an adlayer of vtms on Al/Cu-terminated θ-CuAl2(101), 1.41 nm² cell, vtms: vinyltrimethylsilane, SiC5H12 by RPBE//rev-vdW-DF2 (remark: not checked against measurements; the surface itself rearranges; a forced packing, past saturation) => average adsorption energy per adsorbate at a coverage of 4.3 nm⁻² (negative if bound) 1.98 eV